Simulation summary

reaction MoH2Cp2* → MoHCp2* + H* on Mo(110) precovered with 11.4 NH per nm², 1.75 nm² cell by rev-vdW-DF2 => length of the breaking Mo-H bond in the transition state 2.48 Å, TS imaginary mode frequency with a frozen slab (absolute value) 160 1/cm, q_ads(TS), net Bader charge -0.88 e, zero-point energy contribution to the forward activation barrier -0.15 eV